Computed values

r2SCAN+rVV10 predicts that YSnBi (Cmcm) has a reflectance at 450 nm of 52 %, a reflectance at 550 nm of 52 %, a reflectance at 633 nm of 57 % and a reflectance at 650 nm of 58 %.
r²SCAN predicts that Sc2GaSi (P21/m) has an enthalpy of formation of -0.79 eV/atom.